Simulation summary

At the HSE06 with spin–orbit coupling level, In0.1875Ga0.8125Sb/In0.0625Al0.9375Sb on GaSb(001) shows an electron barrier from the first layer into the second of 0.527 eV, a hole barrier from the first layer into the second of 0.450 eV, a computed first layer's gap of 0.425 eV and a computed second layer's gap of 1.40 eV.
According to HSE06 with spin–orbit coupling, the Ga0.1875In0.8125As/Al0.4375In0.5625As interface on Al0.4375In0.5625As(001) has an electron barrier from the first layer into the second of 0.550 eV, a hole barrier from the first layer into the second of 0.313 eV, a computed first layer's gap of 0.423 eV and a computed second layer's gap of 1.29 eV.
According to HSE06 with spin–orbit coupling, the GaN/Ga₀.₇₅Al₀.₂₅N interface on AlN(0001) has an electron barrier from the first layer into the second of 0.297 eV, a computed first layer's gap of 3.32 eV and a computed second layer's gap of 3.86 eV. When the interface of GaN with Al0.25Ga0.75N is measured, the conduction band offset is 0.36 eV (in size).
At the HSE06 with spin–orbit coupling level, the Ga0.875In0.125N/Ga0.75In0.25N interface on Ga0.875In0.125N(0001) shows an electron barrier from the first layer into the second of -0.286 eV, a computed first layer's gap of 2.69 eV and a computed second layer's gap of 2.29 eV.